Q: What does r2SCAN+D4 give for CuScSe<sub>2</sub> [P3m1, #156]?
A: The mass density is 5.35 g/cm³ and the formation energy ΔE<sub>cp</sub> relative to the most competing phases is 13 meV/atom.
When CuScSe2 (trigonal, P-3) is measured, the density is 5.39 g/cm³ (X-ray).

Q: What does DFT (PBE) give for K<sub>3</sub>CoO<sub>2</sub> [P4<sub>2</sub>/mnm, #136]?
A: The mass density is 2.58 g/cm³, the formation energy ΔE<sub>cp</sub> relative to the most competing phases is 16 meV/atom and the E<sub>coh</sub> per atom is 3.36 eV per atom.

Q: What does r2SCAN+D4 give for ArCuF [P4/nmm, #129]?
A: The mass density is 3.12 g/cm³ and the DOS at the Fermi level is 0.10 per eV per atom.

Task: estimate the DFT (r2SCAN) result for UReB<sub>4</sub> [Pbam, #55].
Answer: mass density 12.53 g/cm³ and DOS at the Fermi level 0.41 per eV per atom

Q: What does DFT (PBE) give for PrRu2Al2B [P4/mmm]?
A: The mass density is 6.77 g/cm³, the formation energy ΔE<sub>cp</sub> relative to the most competing phases is -61 meV/atom and the DOS at the Fermi level is 0.41 per eV per atom.

Task: estimate the DFT (r2SCAN) result for Sc<sub>3</sub>P [Pnma, #62].
Answer: mass density 3.34 g/cm³, formation energy ΔE<sub>cp</sub> relative to the most competing phases -2 meV/atom, E<sub>coh</sub> per atom 4.76 eV per atom and DOS at the Fermi level 0.53 per eV per atom

Q: What does DFT (r2SCAN) give for ZrV<sub>2</sub>H<sub>5</sub> [R3, #146]?
A: The mass density is 5.42 g/cm³, the formation energy ΔE<sub>cp</sub> relative to the most competing phases is 59 meV/atom, the E<sub>coh</sub> per atom is 3.68 eV per atom and the DOS at the Fermi level is 0.42 per eV per atom.

Task: estimate the r2SCAN+rVV10 result for Si<sub>4</sub>BC<sub>4</sub>S [P3m1, #156].
Answer: mass density 3.06 g/cm³, formation energy ΔE<sub>cp</sub> relative to the most competing phases 15 meV/atom and E<sub>coh</sub> per atom 6.29 eV per atom